shorted metal-ferroelectric-metal structure of Pca2_1 Hf<sub>0.5</sub>Zr<sub>0.5</sub>O<sub>2</sub>(001) with Mo(110) as top and bottom electrodes, 8 cation planes thick, ordered alloy, bcc Mo strained to fit the film, abrupt single-domain model, polarization counted from cubic fluorite, polarized from bottom to top, with one O vacancy in the outermost layer at the top interface, one per 79 Å², neutral cell, planes counted from the interface that the polarization points away from | r2SCAN+rVV10 (remark: not checked against measurements) | defect-induced band shift relative to the Fermi level in cation plane 7 0.06 eV | defect-induced band shift relative to the Fermi level in cation plane 8 0.09 eV
metal-ferroelectric-metal stack of (001)-oriented Pca2_1 Hf<sub>0.5</sub>Zr<sub>0.5</sub>O<sub>2</sub> and Si-terminated MoSi<sub>2</sub>(001) at zero bias, 8 cation planes thick, ordered alloy, tetragonal MoSi2 strained to fit the film, abrupt single-domain model, polarization counted from cubic fluorite, polarized from bottom to top, with one O moved from the film's outermost layer into the electrode at the top interface, one per 53 Å², neutral cell, planes counted from the interface that the polarization points away from | r2SCAN+rVV10 (remark: not checked against measurements) | defect-induced band shift relative to the Fermi level in cation plane 7 -0.65 eV | defect-induced band shift relative to the Fermi level in cation plane 8 -0.35 eV